Calculated properties

Calculations on Cu4 Mg1 Sc1 [F$\bar{4}$3m, #216] with DFT (r2SCAN) yield a states at the Fermi level per eV per atom of its element (Sc 3d) of 0.83 and a states at the Fermi level per eV per atom of its element (Cu 3d) of 0.10.